formula & space group & system & functional & Seebeck coefficient at 300 K (doping 1e+18 per cm³) [μV/K] & Seebeck coefficient at 300 K (doping 1e+19 per cm³) [μV/K] & Seebeck coefficient at 300 K (doping 1e+20 per cm³) [μV/K] & Seebeck coefficient at 300 K (doping 1e+21 per cm³) [μV/K] \\
\hline
bismuth telluride & C2/m & valence-band holes & HSE06 with spin–orbit coupling & 208 & 248 & 119 & 36 \\